DFT results

r²SCAN gives the magnesium lanthanum iridium germanide MgLaIrGe2 [I-4m2, no. 119] (ε_[001] = +3.6%, uniaxial) a mean transverse strain of -1.019 %.
PBEsol predicts that the manganese phosphide Mn3P [P6322, no. 182] (remark: not the ground state) has a density of states within about 0.2 eV of the Fermi level of 1.065 states/eV per atom, a spin polarisation near the Fermi level of 35.37 % and a largest spin moment on one atom of 1.718 μB.
HSE06+D3 gives C8H4N2Se2 [P21/c, no. 14] (at 1 GPa) a lattice constant a of 3.975 Å, a lattice constant b of 15.83 Å, a lattice constant c of 7.113 Å, a density of 2.494 g/cm³, a mean distance to the nearest neighbour of 1.279 Å and a shortest distance from N to its first shell of neighbours of 1.282 Å.
r²SCAN predicts that the beryllium mercury zinc telluride Be2HgZn2Te5 [I-4m2, no. 119] has a calculated band gap of 1.50 eV.
HSE06 predicts that Hg2Pb3S3Te2 [I-4m2, no. 119] (fixed Cd3Hg2S3Te2 cell) has a mean distance to the nearest neighbour of 2.605 Å and a mean distance from the Pb site to its 4 nearest neighbours of 2.751 Å.
HSE06 gives InAl5SbAs5 [P3m1] (remark: doubtful: it includes the strain energy of another functional's geometry) a formation energy of -0.51 eV/atom.
PBEsol gives CsKIn2F6 [R3] (+2.4% biaxial strain in the (10-10) plane) (remark: doubtful) an electron effective mass of 0.64 m_e.
r²SCAN gives the barium cadmium tin oxide BaCdSn2O6 [R32, no. 155] (remark: doubtful) a hole mass (harmonic mean over directions) of 2.823 m_e.